First-principles data

[RPBE on r2SCAN+rVV10 geometries] one Al atom on free-standing monolayer 1H-MoTe2 with one Te vacancy in the upper face (remark: the same calculation in r2SCAN+rVV10 missed its lab check): depth of the deepest binding site below the free-atom energy (positive if bound) = 3.16 eV, ETS (through-sheet penetration, free atom = 0) = -0.11 eV, energy relative to an adatom on the pristine sheet at its deepest site = -2.23 eV, transition-state energy for passing through the sheet, relative to an adatom on the pristine sheet = 0.83 eV
[HSE06 at r2SCAN's lattice] β-Si3N4 (P63/m), P on Si's site next to a vacancy of Si, charge -3, Cs symmetry, local vibrational mode: the highest of 3 found about its light atoms, mainly a stretch of N-P (remark: further local modes may be missing): harmonic frequency = 1448 cm^-1
[HSE06 on r2SCAN geometries] amorphous InGaZnO4 cooled from the melt at 3 K/ps, In atom (bonded to 5 O at 2.07 to 2.21 Å), melt-quench model no. 7, without defects (remark: such values missed their lab check, which had only other elements; a learned potential made the glass): ¹¹⁵In NQCC (C_Q) = 158 MHz
[PBEsol] C11b moly disilicide, Sn-for-Si substitution (remark: not checked against measurements): Ω_rel = 9.0 Å^3, formation energy sensitivity to equibiaxial tensile strain in the (001) plane, ∂E_form/∂ε = -173 meV/%, strain coefficient of the formation energy for uniaxial stress along [100], tension positive = -64 meV/%
[r2SCAN ΔSCF] cubic yttrium sesquioxide (Ia-3, cubic), O-H pair (O_{i}–H_{i}), charge +1, atom: Y with 7 O at 2.23 to 2.37 Å and 1 H at 2.35 Å, 2.3 Å from the defect (remark: such values missed their lab check, which had only other elements): Y 3d binding energy shift with respect to the corresponding site in the pristine bulk = 0.49 eV, Y 3d core-level binding energy shift relative to the average over Y sites in the perfect crystal = 0.46 eV, initial-state Y 3d binding-energy shift with respect to the corresponding site in the pristine crystal = 0.49 eV, core-hole screening component of the yttrium 3d XPS chemical shift vs. the same crystallographic site in the defect-free crystal = 0.00 eV
[PBEsol] one adsorbed Cu atom at a step along the close-packed direction of Cu(100) with an alternating Cu–In edge (remark: the same calculation in r2SCAN+rVV10 missed its lab check on metal adatoms; the adatom is metastable, as it's lower once it enters or rearranges the surface; the added element's arrangement is assumed): adatom binding energy at the foot of the step, relative to the free atom (negative if bound) = -3.848 eV
[ωB97M-V/SMD//B3LYP-D4] aqueous cleavage of the Si-O bond of Si(CH3)3-OSiH3 (a cluster model of a low-k organosilicate) by HF with acetic acid, explicit solvation by 3 extra waters, 1 molar etchant in preassociated form, direct channel, not via an adduct (remark: this method missed its lab check): E_elec(RC) rel. to isolated reactants = -30.6 kJ/mol, electronic energy of the transition state relative to the separated reactants (Si-F forms, Si-O breaks and 2 H transfers) = 33.6 kJ/mol, relative electronic energy of the product complex (separated reactants set to zero) = -42.2 kJ/mol
[PBEsol] tetragonal (P42/nmc) Hf0.5Zr0.5O2 with Ga on 3.12% of the cation sites and F on 1.56% of the anion sites, stress-free, one quasi-random Zr16Hf15GaO63F cell (remark: the same calculation in r2SCAN+rVV10 missed its lab check): E − E_Pca2_1 = 37.7 meV per formula unit
[r2SCAN+rVV10] 5-atom Ir cluster on hydroxylated α-Al2O3(0001), with 15.3 bridging OH per nm², most stable three-dimensional or standing geometry: shortest intracluster Ir–Ir distance = 2.35 Å, distance to the nearest surface O atom = 2.13 Å, qB(cluster) = -0.18 e, Hirshfeld net spin population N↑ − N↓ of the cluster = 4.8 Bohr magnetons, cluster–substrate binding energy excluding the relaxation of the detached cluster (positive = bound) = 2.93 eV
[detailed balance with unit sticking on r2SCAN+rVV10//rev-vdW-DF2] AlF3 on the (111) surface of molybdenum (remark: the same calculation in rev-vdW-DF2 missed its lab check on binding energies): log10(kd/s⁻¹) for desorption at 200 °C = -23.0, log10(kd/s⁻¹) for desorption at 300 °C = -16.0, log10(kd/s⁻¹) for desorption at 400 °C = -11.2
[r2SCAN] α-gallium mononitride, H-Mg pair (H_{i}–Mg_{Ga}), charge 0, Cs symmetry, atom: the defect's H, with 1 N as neighbours: H···N distance to the nearest acceptor that the N–H bond points toward = 2.26 Å, R(N···N) to the nearest acceptor faced by the N–H group = 2.97 Å, θ(N-H...N) to the closest acceptor in front of the N-H bond = 126 degrees
[rev-vdW-DF2] dissociation of adsorbed CH3 into CH2* and H* on Al-terminated RuAl(100) (remark: this method missed its lab check): activation energy (Ea) relative to the adsorbed reactant state = 1.94 eV
[TASK on r2SCAN geometries] heavily hydrogen-doped SnO2 (P42/mnm) with 1.56% oxygen-site substitution (8.6×10²⁰ cm⁻³), periodic charge-neutral doping, pristine r2SCAN lattice constants, SOC not included (remark: the same calculation in HSE06 missed its lab check): conductivity effective mass along c (pristine host, rigid-band model, same electron density) = 0.343 m0, optical effective mass normal to c of the undoped host at the same electron density in the rigid-band approximation = 0.415 m0
[rev-vdW-DF2//r2SCAN+rVV10] clean ruthenium (0001) surface, reaction Ru(PhEt)(Et-chd) → Ru(PhEt)* + Et-chd* (Ru(PhEt)(Et-chd) = (1-ethyl-1,4-cyclohexadiene)(ethylbenzene)ruthenium) at a full inhibitor layer of butanal (bound by butanal → C4H7O* + ½ H2; 3.8 per nm²), less one molecule per cell,, 1.57 nm² supercell (remark: not checked against measurements; a spectator ligand has slipped on or left its metal; the inhibitors move aside, over an unknown barrier): adsorbed-product state energy with respect to the isolated reactants = -1.01 eV
[PBEsol on rescaled r2SCAN geometries] Pd (Fm-3m), Cl trapped at a vacancy, Cl next to 12 Pd, including the vacancy's formation, Cl taken from Cl2 gas (remark: not checked against measurements; run without spin, though r2SCAN would give the crystal moments): solution energy without ZPE correction = 1.35 eV, ΔE_sol (with r2SCAN ZPE correction) = 1.36 eV
[RPBE//r2SCAN+rVV10] α-cristobalite SiO2(101) with 4.9 ≡Si-OH per nm² (one OH per surface Si bearing it), etch step (*O)2SiF2 + HF(g) + HF(g) → (*O)SiF3 + *OH + HF(g) (HF breaking the Si-O back bond, with a second HF as the proton's relay; once the site has reacted with 1 HF), 1.63 nm² surface cell (remark: r2SCAN+rVV10 missed its lab check on barriers; a higher saddle may lie on the way): activation barrier relative to the adsorbed state = 1.69 eV, ΔETS (relative to the separated reactants) = 1.01 eV, Ea,rev (from the adsorbed products) = 1.26 eV
[r2SCAN-D4//ωB97X-D3(BJ)] gas-phase dissociative ionization e⁻ + ZnCl2(SMe2) → ZnCl2⁺ + Me2S + 2 e⁻ (remark: not checked against measurements): minimum energy thermochemically required for the reaction at 0 K = 12.08 eV
[r2SCAN + Boltzmann transport with a constant mean free path] HfNiAl (P-62m), r2SCAN structure (remark: this method missed its lab check; so anisotropic that a polycrystal's value can lie far from the mean): 1/(e·abs(mean RH)) at 295 K = 0.177 ×10²² cm⁻³
[LAK on r2SCAN geometries] Ga2O3 in the amorphous phase, Ga atom (neighbours O at 1.81, 1.84, 1.85 and 1.91 Å; nearest metal Ga at 3.05 Å; 2.23 Å from the defect) at an O vacancy (charge +1; the missing O was bonded to 3 Ga; nearest metals Ga at 1.9 Å, Ga at 2.2 Å, Ga at 2.6 Å, Ga at 2.7 Å and Ga at 2.9 Å) (remark: not checked against measurements; a learned potential made the glass; the isotropic part lacks core polarization; this form is never the stable one in HSE06): ⁶⁹Ga Fermi-contact hyperfine constant = 39.4 MHz, ⁶⁹Ga principal hyperfine coupling (smallest in magnitude) = 37.3 MHz, intermediate-magnitude principal value of the ⁶⁹Ga hyperfine tensor = 37.6 MHz, principal ⁶⁹Ga HFCC (largest in magnitude) = 43.3 MHz
[r2SCAN+rVV10] amorphous Zn2SiO4, reaction Si-O + HF → Si-F + H-O of one molecule with one Si-O bond, at one 1.65 Å bond picked as typical, with the attacked Si bonded to 4 O, and the leaving O to 1 Si and 2 Zn at angles of 117° and 134° to the bond (remark: a learned potential made the glass; other bonds change too; the highest of 3 saddles): zero-point vibrational energy (ZPVE) correction to the saddle-point energy relative to the free molecule and the gas-free glass = 0.10 eV
[optB88-vdW//rev-vdW-DF2] RhO(chd)* dissociation to RhO* + chd* on the (211) surface of rhodium, chd: 1,3-cyclohexadiene (remark: the same calculation in rev-vdW-DF2 missed its lab check; the barrier may be too low, as DFT didn't follow the whole path): activation energy (Ea) relative to the adsorbed reactant state = 0.14 eV
[LDA] Hf0.5Zr0.5O2:(Al,Ta) in the polar Pca2₁ phase, on 6.25% and 6.25% of cation sites respectively, at zero stress, single quasirandom Hf14Zr14Al2Ta2O64 supercell without domain walls, tensor axes: 1 long axis, 3 along P (P = 0 in fluorite) (remark: not checked against measurements): d33 = -2.8 pm/V, d31 = -3.0 pm/V, d32 = -2.1 pm/V, d15 = -3.2 pm/V, d24 = 9.4 pm/V, d33,f piezo coefficient of a clamped thin film (c-axis direction) = -4.39 pm/V
[HISS] O interstitial near the amorphous HfO2/amorphous InGaZnO4 interface, 0.5 Å into the amorphous HfO2 from interface 1, bonded to 1 O + 1 Zn at charge +2, bonded to 1 Hf + 1 In + 1 Zn at charge -2, Fermi level at the VBM of amorphous InGaZnO4, against O2 molecules (remark: one site in one model; a broken-symmetry spin state; its depth differs with its charge; not checked against measurements): ΔEf, charge state +2 = -2.15 eV
[r2SCAN] Si (Fd-3m), ordered alloy with Se on 1 of 16 Si sites, neutral Si15Se cell of symmetry F-43m, in tension along [111], other stresses relaxed (remark: the structure may change to another form before the highest stress): separation of the silicon–selenium neighbours most extended by the load at 15% applied tensile strain = 4.056 Å, separation of the silicon–selenium neighbours most extended by the load at 17.5% applied tensile strain = 4.194 Å, separation of the silicon–selenium neighbours most extended by the load at 18.8% applied tensile strain = 4.256 Å, separation of the silicon–selenium neighbours most extended by the load at 20% applied tensile strain = 4.276 Å